Computed values

Ag1 Ga2 Pd6 [Fmmm] was studied in PBEsol, where its atomic volume equals 14.6 A^3/atom.
Within SOGGA, LaWN2 [C2/m] is found to have an atomic volume of 13.9 A^3/atom.
Within HSE06+D3, Sb3 Sc1 Se4 Te2 [Pm] is found to have an atomic volume of 28.2 A^3/atom.
Within BEEF-vdW, Y3AuZn2Al3 [P-62m] is found to have an atomic volume of 20.7 A^3/atom.
Ir1 Mo1 [Pmma] was studied in PBEsol, where its atomic volume equals 14.6 A^3/atom.
Within PET-OMat-S (machine-learned potential), MgZrSb [I4/mmm] is found to have an atomic volume of 23.6 A^3/atom.
Mg2PdAl [P63/mmc] was studied in PBEsol, where its atomic volume equals 17.8 A^3/atom.
Within PET-MAD-S 1.6 (machine-learned potential), Hf3 In2 Ir2 Pd1 Zn1 [Amm2] is found to have an atomic volume of 17.9 A^3/atom.
N2 P1 Sn1 Zr4 [P-6m2] was studied in SevenNet-0 (machine-learned potential), where its atomic volume equals 16.5 A^3/atom.
Cs3RbSc4S8 [R3m] was studied in r2SCAN, where its atomic volume equals 25.6 A^3/atom.
Cd3 Hg4 S6 Te4 Zn3 [Cm] was studied in SevenNet-0 (machine-learned potential), where its atomic volume equals 28.3 A^3/atom.
Within r2SCAN, O5 S1 Sr2 [C2] is found to have an atomic volume of 15.5 A^3/atom.
Cu2 Hf1 S3 [C2/m] was studied in PBEsol, where its atomic volume equals 17.8 A^3/atom.
Within HSE06, Cd5SSe3Te [R3m] is found to have an atomic volume of 29.5 A^3/atom.
Within SevenNet-0 (machine-learned potential), Cu4 S6 Se1 Si2 Te1 Zn2 [Pm] is found to have an atomic volume of 19.8 A^3/atom.
Within HSE06, Cd1 Hg6 S6 Se1 [Imm2] is found to have an atomic volume of 26.4 A^3/atom.